DFT results

crystal & symmetry & system & method & remark & result \\
\hline
the reaction CNH* → NH* + C* on Si/Ti-terminated Ti5Si3(0001) & - & - & r2SCAN+rVV10//rev-vdW-DF2 & the same calculation in rev-vdW-DF2 missed its lab check; run without spin, with rev-vdW-DF2's change with spin added; the program warned about an electronic state; an adsorbed atom has sunk below the surface; no saddle was found on the path & energy of the proposed path's top above the adsorbed reactant 0.01 eV \\
product complex of the gas-phase protolysis RuOF4 + (CH3)2NNH2 → RuO(CH3N(CH3)NH)F3 + HF & - & singlet & ωB97X-D3(BJ) & - & H-F distance (bond that the reaction forms) 0.96 Å; H-F Mayer bond order (bond that the reaction forms) 0.87 \\
ZnF2(110) with a single ZnF2 unit added & - & ligand transfer F* + Al(CH3)3 → CH3* + AlF(CH3)2, which hands CH3 to the added Zn atom (originally bonded to 5 F), 1.65 nm² cell & HSE06-D3(BJ)//r2SCAN+rVV10 & not checked against measurements & adsorption energy before reaction (negative if bound) -2.10 eV \\
Si(SiH3)2(OH)-H + H2O (aqueous Si–H cleavage, H3PO4-assisted, Si cluster model) & - & 3 further explicit waters, etchant at 1 mol/L, an alternative to the lowest path found, direct path with no adduct & r2SCAN-D4/SMD//B3LYP-D4 & this method missed its lab check & Gibbs energy barrier at 25 °C (largest rise from the reactants or any minimum reached first) 93.5 kJ/mol \\
a-InGaO (In:Ga = 2:1) & - & O atom (bonded to 1 In and 2 Ga; 2.74 Å from the defect) at interstitial H (charge -1; as H on metal; nearest metals Ga at 1.8 Å, In at 1.9 Å, Ga at 2.5 Å, Ga at 2.9 Å and Ga at 3.1 Å) & r2SCAN & such values missed their lab check; a learned potential made the glass; usually not the lowest form at this charge & quadrupole coupling C_Q of ¹⁷O -5.14 MHz; field-gradient asymmetry η 0.86 \\
4H-SiC & P63mc & interstitial Mo, 4H polytype, charge +1, spin 1/2, about C3v symmetry, nucleus: Si with 4 C at 1.78 to 2.06 Å and 1 Mo at 2.19 Å, 2.19 Å from the atom with the most spin, mean of 3 alike & DD-PBE0 on HSE06 geometries & - & net spin on the atom (in its Voronoi cell) 0.017 electrons \\
θ-aluminium oxide & C2/m, No. 12 & silicon–gallium complex (Si_Al–Ga_Al), charge 0, spin 1/2, on the Al site with 4 O at a mean 1.77 Å and the Al site with 4 O at a mean 1.77 Å, about C1 symmetry, nucleus: O with 1 Si at 1.72 Å and 3 Al at 1.99 to 2.13 Å, 1.72 Å from the atom with the most spin & HSE06 & this charge is never the stable one & principal ¹⁷O hyperfine value (smallest in size) -76.7 MHz; principal ¹⁷O hyperfine value (middle in size) -77.2 MHz; principal ¹⁷O hyperfine value (largest in size) -98.6 MHz; core-polarization part of the isotropic ¹⁷O hyperfine coupling 4.21 MHz \\
amorphous In-Ga-Zn oxide (In:Ga:Zn = 5:1:6) & - & O atom (bonded to 2 In and 1 Ga; 3.31 Å from the defect) at interstitial H (charge +1; as a hydroxyl; nearest metals In at 2.4 Å, Zn at 2.5 Å, In at 2.6 Å, In at 2.7 Å and In at 3.0 Å) & r2SCAN & such values missed their lab check; a learned potential made the glass; the sign means little, as η is near 1 & quadrupole coupling C_Q of ¹⁷O 5.30 MHz; field-gradient asymmetry η 0.97 \\